Computed values

the head-to-tail 90° domain wall on (101) in polar orthorhombic (Pca21) Zr0.75Hf0.25O2 (a twin that exchanges a and c, by the operation (c,-b,a), cations ordered with one Hf in each 12-atom cell) was studied in r2SCAN+rVV10 (remark: not checked against measurements), where its wall energy equals 600.4 mJ/m², its domain-wall migration barrier for a one-step shift of the whole wall, with O staying in its cation tetrahedron equals 64.3 mJ/m², its electric field at which the rigid-wall migration barrier vanishes at 0 K, with oxygen staying inside its cation tetrahedron equals 6.2 MV/cm, its polarisation jump ΔP across the wall, oxygen not leaving its cation tetrahedron equals 74.8 μC cm⁻² and its wall-normal expansion equals 3 pm.